Compound & Space group & Case & experiment & Method & Result \\
\hline
rhombohedral ordered Ga₀.₇₅Al₀.₂₅P & R3m & -0.8% strain applied along the [0001] axis & - & PET-MAD-S 1.6 (machine-learned potential) & volume per atom 20.2 Å^3/atom \\
monoclinic S₂Se₄Sn₂Zr & C2/m & at 2 gigapascals & - & HISS & theoretical direct gap E_g,dir 1.530 eV \\
CdHfZn4 & P6/mmm & - & - & PET-OMAD-S (machine-learned potential) & E_form -0.16 eV per atom \\
rhombohedral AgAl₄LaS₈ & R3m & - & - & r²SCAN & theoretical band-gap energy 2.04 eV \\
tetragonal RhTa₂ & I4/mcm & lattice parameters set to Ta₂Co values & - & r²SCAN & D(E) averaged from about 0.2 eV below to about 0.2 eV above E_F 0.565 states/eV per atom; polarization-averaged intraband plasma energy 3.537 eV; intraband plasma frequency ω_p (E ∥ ab) 3.418 eV; c-axis Drude plasma frequency 3.766 eV; orientationally averaged ρλ figure of merit 14.79 10⁻¹⁶ Ω m²; bulk resistivity × MFP, basal plane 15.61 10⁻¹⁶ Ω m² \\
triclinic Cd₂Mg₃Te₆Zn & P1 & - & - & PBEsol & volume per atom 32.6 Å^3/atom \\
chalcopyrite CuGaSe₂ & - & (110) biaxial strain, ε_∥ = +2.25%, ε_⊥ = 0 & CuGaSe2 (I-42d): band gap = 1.66 eV (bulk sample grown by CVD) & HSE06 & theoretical band-gap energy 1.20 eV \\
cubic AlMgRhTi & F4̄3m & - & - & LDA & lowest zone-center optical phonon frequency (negative if imaginary) 186.8 cm-1; average high-frequency dielectric constant 23.46; n_∞ (orientational average) 4.843; birefringence (n_e − n_o) 0.000 \\
monoclinic CGe₄Si₃ & Pm & -3.6% equibiaxial strain in (100) & - & r²SCAN & d_max from Si to its first coordination shell 2.460 Å; ε_zz (z normal to the (100) plane) 1.607 % \\
cubic PbV₃ & Pm3̄n & lattice parameters set to V₃Pt values & - & mBEEF & D(E) averaged from about 0.2 eV below to about 0.2 eV above E_F 1.163 states/eV per atom \\
trigonal CaO₆Ru₂ & P3̄1m & - & - & PBEsol+DMFT & maximum long-time d-shell magnetic moment in the paramagnetic phase 0.879 μB; maximum short-time (τ = 0) d-shell moment 1.891 μB \\
CaRu2GeAs & I4mm & - & - & PBEsol & compression modulus 120 GPa \\